{"formula": "InN2Sc", "sg": "R-3m", "case": "uniaxial strain ∥ [1-100]: +4.5%, transverse dimensions constant", "xc": "PET-MAD-S 1.6 (machine-learned potential)", "strain energy per atom [meV per atom]": 26.60, "tension-positive uniaxial stress [GPa]": 15.31}
{"formula": "HgMg2SeTe2", "sg": "I-4m2", "case": "+3.6% (001) biaxial strain", "xc": "DFT-PBEsol", "strain energy per atom [meV per atom]": 8.052, "average in-plane normal stress (+ tensile, − compressive) [GPa]": 1.120}
{"formula": "In3GaSe4", "sg": "P3m1", "case": "-3% biaxial strain in the (0001) plane", "xc": "PET-OMat-S+D3(BJ) (machine-learned potential)", "strain energy per atom [meV per atom]": 14.42, "average in-plane normal stress (+ tensile, − compressive) [GPa]": -2.904}
{"formula": "yuanjiangite (AuSn)", "case": "-3% (11-20) biaxial strain", "xc": "PET-MAD-S 1.6 (machine-learned potential)", "strain energy per atom [meV per atom]": 12.98, "average in-plane normal stress (+ tensile, − compressive) [GPa]": -3.209}
{"formula": "HfZrO4", "sg": "Pc", "case": "+0.8% biaxial strain in the (001) plane", "xc": "PET-OMAD-S (machine-learned potential)", "strain energy per atom [meV per atom]": 1.759, "average in-plane normal stress (+ tensile, − compressive) [GPa]": 3.295}
{"formula": "AgAlO2", "sg": "Pna21", "case": "-1.2% biaxial strain in the (010) plane", "xc": "DFT-PBEsol", "strain energy per atom [meV per atom]": 1.712, "average in-plane normal stress (+ tensile, − compressive) [GPa]": -1.655}
{"formula": "B1 InN", "case": "-0.8% [001] uniaxial strain", "xc": "MACE-MPA-0 (machine-learned potential)", "strain energy per atom [meV per atom]": 0.542, "tension-positive uniaxial stress [GPa]": -1.689}
{"formula": "AlAs2In2Sb", "sg": "I-4m2", "case": "-2% (001) biaxial strain", "xc": "DFT-PBE", "strain energy per atom [meV per atom]": 5.549, "average in-plane normal stress (+ tensile, − compressive) [GPa]": -1.537}
{"formula": "LaAgTa2O7", "sg": "I-4m2", "case": "+2% uniaxial strain along [110], other dimensions held", "xc": "PET-MAD-S 1.6 (machine-learned potential)", "strain energy per atom [meV per atom]": 3.817, "tension-positive uniaxial stress [GPa]": 4.146}
{"formula": "Al3InP4", "sg": "P-43m", "case": "+0.5% (001) biaxial strain", "xc": "GFN1-xTB (tight binding)", "strain energy per atom [meV per atom]": 0.310, "average in-plane normal stress (+ tensile, − compressive) [GPa]": 0.437}
{"formula": "Zn2GaIn3O8", "sg": "R-3m", "case": "+2.4% biaxial strain in the (0001) plane, other dimensions held", "xc": "DFT-PBEsol", "strain energy per atom [meV per atom]": 13.64, "average in-plane normal stress (+ tensile, − compressive) [GPa]": 7.804}
{"formula": "VMoN2", "sg": "P-6m2", "case": "+0.5% uniaxial strain along [11-20]", "xc": "MACE-MPA-0 (machine-learned potential)", "strain energy per atom [meV per atom]": 0.274, "tension-positive uniaxial stress [GPa]": 1.934}
{"formula": "MoReS2Te2", "case": "sheet, -2.4% uniaxial strain along a shortest lattice vector", "xc": "PET-OMAD-S (machine-learned potential)", "strain energy per atom [meV per atom]": 1.729, "uniaxial membrane stress (negative in compression) [N/m]": 0.076}
{"formula": "AuRbSe", "sg": "Cmcm", "case": "+1.5% (001) biaxial strain", "xc": "DFT-PBEsol", "strain energy per atom [meV per atom]": 1.092, "average in-plane normal stress (+ tensile, − compressive) [GPa]": 0.378}
{"formula": "LiSbSe2", "sg": "I41/amd", "case": "-1.5% biaxial strain in the (100) plane", "xc": "DFT-PBEsol", "strain energy per atom [meV per atom]": 4.239, "average in-plane normal stress (+ tensile, − compressive) [GPa]": -2.058}
{"formula": "CsO", "sg": "Immm", "case": "+1% (100) biaxial strain", "xc": "PET-MAD-S 1.6 (machine-learned potential)", "strain energy per atom [meV per atom]": 0.758, "average in-plane normal stress (+ tensile, − compressive) [GPa]": 0.421}
{"formula": "CoFe2Ni", "sg": "P4mm", "case": "-0.75% [100] uniaxial strain", "xc": "MACE-MPA-0 (machine-learned potential)", "strain energy per atom [meV per atom]": 0.338, "tension-positive uniaxial stress [GPa]": -1.274}
{"formula": "spinel CdIn2O4", "sg": "Fd-3m", "case": "+1.5% uniaxial strain along [110]", "xc": "CHGNet 0.3.0 (machine-learned potential)", "strain energy per atom [meV per atom]": 0.925, "tension-positive uniaxial stress [GPa]": 1.372}
{"formula": "SnGe3Si8", "sg": "P3m1", "case": "-2% uniaxial strain along [0001]", "xc": "DFT-PBE", "strain energy per atom [meV per atom]": 4.438, "tension-positive uniaxial stress [GPa]": -3.144}
{"formula": "Na2SrSnO4", "sg": "P-6m2", "case": "-1.6% uniaxial strain along [0001]", "xc": "PET-MAD-S 1.6+D3(BJ) (machine-learned potential)", "strain energy per atom [meV per atom]": 2.163, "tension-positive uniaxial stress [GPa]": -2.933}
{"formula": "Ge2Sb2Se2Te3", "sg": "Cm", "case": "+1.5% (100) biaxial strain", "xc": "DFT-PBEsol", "strain energy per atom [meV per atom]": 3.925, "average in-plane normal stress (+ tensile, − compressive) [GPa]": 1.546}
{"formula": "HgS2Zn", "sg": "P2", "case": "+1.2% [001] uniaxial strain", "xc": "PET-OMAD-S (machine-learned potential)", "strain energy per atom [meV per atom]": 0.594, "tension-positive uniaxial stress [GPa]": 0.796}
{"formula": "rhombohedral GaLaO3", "case": "+1.5% biaxial strain in (0001), no Poisson relaxation", "xc": "DFT-PBEsol", "strain energy per atom [meV per atom]": 6.647, "average in-plane normal stress (+ tensile, − compressive) [GPa]": 6.238}
{"formula": "Ge3Si3Sn4", "sg": "Imm2", "case": "+0.75% [001] uniaxial strain", "xc": "GFN1-xTB (tight binding)", "strain energy per atom [meV per atom]": 0.201, "tension-positive uniaxial stress [GPa]": 0.352}
{"formula": "hexagonal Mg2Ni", "case": "+1.2% (11-20) biaxial strain", "xc": "PET-OMat-S (machine-learned potential)", "strain energy per atom [meV per atom]": 1.854, "average in-plane normal stress (+ tensile, − compressive) [GPa]": 1.448}
{"formula": "BiIn2SbTe6", "sg": "R3m", "case": "+1% (001) biaxial strain", "xc": "SevenNet-0+D3(BJ) (machine-learned potential)", "strain energy per atom [meV per atom]": 0.991, "average in-plane normal stress (+ tensile, − compressive) [GPa]": 0.498}
{"formula": "S2SeSn4Te", "sg": "Pm", "case": "+1% (100) biaxial strain", "xc": "rev-vdW-DF2", "strain energy per atom [meV per atom]": 0.732, "average in-plane normal stress (+ tensile, − compressive) [GPa]": 0.447}
{"formula": "AlGaInP3", "sg": "Cm", "case": "-0.8% (100) biaxial strain", "xc": "GFN1-xTB (tight binding)", "strain energy per atom [meV per atom]": 1.274, "average in-plane normal stress (+ tensile, − compressive) [GPa]": -1.097}
{"formula": "Ge2Si3Sn5", "sg": "R3m", "case": "+3% [0001] uniaxial strain", "xc": "GFN1-xTB (tight binding)", "strain energy per atom [meV per atom]": 5.336, "tension-positive uniaxial stress [GPa]": 2.172}
{"formula": "SSeSn2", "sg": "Pmn21", "case": "+1% (010) biaxial strain", "xc": "DFT (LDA)", "strain energy per atom [meV per atom]": 1.373, "average in-plane normal stress (+ tensile, − compressive) [GPa]": 0.878}
{"formula": "Ni3PtSi4", "sg": "Pm", "case": "shear strain of +1.12% between the [100] and [010] directions", "xc": "SevenNet-l3i5 (machine-learned potential)", "strain energy per atom [meV per atom]": 0.384, "σ_shear [GPa]": 0.847}
{"formula": "Ba3Ti2SnO9", "sg": "Cmmm", "case": "-0.75% biaxial strain in the (010) plane", "xc": "SevenNet-0 (machine-learned potential)", "strain energy per atom [meV per atom]": 1.553, "average in-plane normal stress (+ tensile, − compressive) [GPa]": -2.457}